Computed values

P1 Pd3 Sr1 in #8 by DFT-r2SCAN => imaginary dielectric function ε2 (interband only) at 3 eV 10, imaginary dielectric function ε2 (interband only) at 5 eV 4.2
Al1 Hf1 Rh2 in #123 by DFT-r2SCAN => imaginary dielectric function ε2 (interband only) at 3 eV 11, imaginary dielectric function ε2 (interband only) at 5 eV 14
Ag2 In1 Mg8 in #12 by DFT-r2SCAN => imaginary dielectric function ε2 (interband only) at 3 eV 4.5, imaginary dielectric function ε2 (interband only) at 5 eV 0.96
NbV3C2As2 in P3m1 by DFT-r2SCAN => imaginary dielectric function ε2 (interband only) at 0.5 eV 39, imaginary dielectric function ε2 (interband only) at 0.75 eV 48, imaginary dielectric function ε2 (interband only) at 1 eV 49, imaginary dielectric function ε2 (interband only) at 1.25 eV 35, imaginary dielectric function ε2 (interband only) at 1.5 eV 30, imaginary dielectric function ε2 (interband only) at 2 eV 21
Ga1 La2 Pt4 Si3 in #115 by DFT-r2SCAN => imaginary dielectric function ε2 (interband only) at 3 eV 8.9, imaginary dielectric function ε2 (interband only) at 5 eV 8.5
BaPd2Zn2 in Fddd by DFT-r2SCAN => imaginary dielectric function ε2 (interband only) at 3 eV 7.7, imaginary dielectric function ε2 (interband only) at 5 eV 4.2
Mn6 N2 Ni1 Pd1 in #123 by DFT-r2SCAN => imaginary dielectric function ε2 (interband only) at 3 eV 14, imaginary dielectric function ε2 (interband only) at 5 eV 7.9
Ba1 Mg1 Si2 Zn2 in #164 by DFT-r2SCAN => imaginary dielectric function ε2 (interband only) at 3 eV 27, imaginary dielectric function ε2 (interband only) at 5 eV 5.8
Mo1 Pd3 Pt3 in #176 by DFT-r2SCAN => imaginary dielectric function ε2 (interband only) at 3 eV 20, imaginary dielectric function ε2 (interband only) at 5 eV 6.2
As2 Ba1 Nb1 Ru1 in #119 by DFT-r2SCAN => imaginary dielectric function ε2 (interband only) at 3 eV 11, imaginary dielectric function ε2 (interband only) at 5 eV 8.5
CaY5Ag6 in Cmmm by DFT-r2SCAN => imaginary dielectric function ε2 (interband only) at 0.5 eV 74, imaginary dielectric function ε2 (interband only) at 0.75 eV 48, imaginary dielectric function ε2 (interband only) at 1 eV 18, imaginary dielectric function ε2 (interband only) at 1.25 eV 9.3, imaginary dielectric function ε2 (interband only) at 1.5 eV 5.8, imaginary dielectric function ε2 (interband only) at 2 eV 4.5
Ca2 In3 Rh1 in #194 by DFT-r2SCAN => imaginary dielectric function ε2 (interband only) at 0.5 eV 51, imaginary dielectric function ε2 (interband only) at 0.75 eV 30, imaginary dielectric function ε2 (interband only) at 1 eV 26, imaginary dielectric function ε2 (interband only) at 1.25 eV 21, imaginary dielectric function ε2 (interband only) at 1.5 eV 26, imaginary dielectric function ε2 (interband only) at 2 eV 20
As2 Ba1 Bi1 in #12 by r2SCAN+rVV10 => imaginary dielectric function ε2 (interband only) at 0.5 eV 5.2, imaginary dielectric function ε2 (interband only) at 0.75 eV 7.2, imaginary dielectric function ε2 (interband only) at 1 eV 8.4, imaginary dielectric function ε2 (interband only) at 1.25 eV 12, imaginary dielectric function ε2 (interband only) at 1.5 eV 14, imaginary dielectric function ε2 (interband only) at 2 eV 16
P1 Sc2 Te1 in #166 by DFT-r2SCAN => imaginary dielectric function ε2 (interband only) at 3 eV 9.2, imaginary dielectric function ε2 (interband only) at 5 eV 8.8
Tl3O4 in Fd-3m by DFT-r2SCAN => imaginary dielectric function ε2 (interband only) at 3 eV 4.4, imaginary dielectric function ε2 (interband only) at 5 eV 3.1
FeB-type ZrGe by DFT-r2SCAN => imaginary dielectric function ε2 (interband only) at 0.5 eV 68, imaginary dielectric function ε2 (interband only) at 0.75 eV 54, imaginary dielectric function ε2 (interband only) at 1 eV 36, imaginary dielectric function ε2 (interband only) at 1.25 eV 31, imaginary dielectric function ε2 (interband only) at 1.5 eV 24, imaginary dielectric function ε2 (interband only) at 2 eV 18